DFT results

- reaction Si2H6* → 2 SiH3* on Si-terminated CoSi2(111) precovered with 1.3 iPr-amd per nm², 1.49 nm² cell, iPr-amd: N,N'-diisopropylacetamidinate: RPBE//rev-vdW-DF2 (remark: not checked against measurements) reaction energy (each species adsorbed separately) -0.41 eV
- amorphous InGaZnO4 (cooled at 3 K/ps), Ga atom (bonded to 5 O; 3.59 Å from the defect) at interstitial H (charge +1; as a hydroxyl; nearest metals In at 2.6 Å, In at 2.6 Å, In at 2.6 Å, Zn at 2.7 Å and Zn at 3.0 Å): r2SCAN (remark: such values missed their lab check; a learned potential made the glass) quadrupole coupling C_Q of ⁷¹Ga -17.5 MHz, field-gradient asymmetry η 0.65